Formula  Space group  Case  Theory  Remark  Result
orthorhombic barium yttrium copper selenide BaYCuSe₃  Cmcm  Y antisite on the Ba site, in the growth that favours it most  r2SCAN+rVV10 with HSE06 band edges  further charges may be stable  defect formation enthalpy with the Fermi energy at midgap 0.75 eV
Ga4AsP3  P-43m  P on Ga's site  r2SCAN with HSE06 band edges  -  no-phonon line energy for electron trapping by the defect in charge state +2 1.07 eV; reorganization energy for electron capture by the q = +2 defect 0.27 eV; average phonon energy ⟨ħω⟩ for electron trapping at a defect of charge +2 32 meV; lower bound on the HR factor for electron capture at charge +2 8.6; classical barrier height Eb for radiationless electron capture at defect charge +2 0.58 eV; luminescence band maximum for radiative capture of an electron by the defect with charge +2 0.79 eV
matlockite-type SrClF  P4/nmm  interstitial H  DD-RSH-CAM  -  (-/+) thermodynamic transition level above the valence band edge 5.91 eV; (-/+) thermodynamic transition level below the conduction band edge 3.50 eV
tetragonal intermetallic BaAuSn₃(001) surface  I4mm  terminated by Ba over Sn and, on the other side, terminated by Au over 2 Sn  r2SCAN  -  average surface energy 0.64 J/m²; directionally averaged mean tensile surface stress f -0.4 N/m
cation-ordered wurtzite Zn₃WN₄  -  N-site vacancy, site 2a at 0 0.14 0.62, in equilibrium with the phases into which the crystal would decompose  r2SCAN with HSE06 band edges  further charges may be stable  defect formation enthalpy with the Fermi energy at midgap 2.20 eV
tetragonal calcium cobalt boride CaCoB  P4/nmm  -  r2SCAN+rVV10  -  ΔHf -0.3 eV/atom
cristobalite-type BAsO₄  -  Si at the As position  r2SCAN with HSE06 band edges  further charges may be stable  emission FWHM at 300 K for electron capture in charge state 0 0.92 eV
CuZn3InS5  P1  Cu vacancy, site 1a at 0 0 0  HSE06  -  acceptor ionization energy (-/0) 0.14 eV; (-/0) thermodynamic transition level below the conduction band edge 2.04 eV
orthorhombic intermetallic Ca₂Ir₃Al₉(001) surface  Cmcm  terminated by 2 Al over Al  r2SCAN  -  workfunction 4.5 eV
Heusler Co₂TiAl(111) surface  Fm3̄m  terminated by a half-occupied layer of Co over Al  r2SCAN  -  workfunction 4.0 eV
monoclinic hafnium zirconium oxide HfZrO₄  Pc  Y at the Zr position neighboring Y at the Hf position, an ordered alloy  PBE0  the host may rearrange around Y_Hf–Y_Zr(+1)  (0/+) thermodynamic transition level above the valence band edge 0.93 eV
tetragonal calcium copper oxide CaCuO₂(100) surface  P4/mmm  terminated by CuO over CaO, from the bulk band edges  r2SCAN  -  E_vac − E_VBM 5.7 eV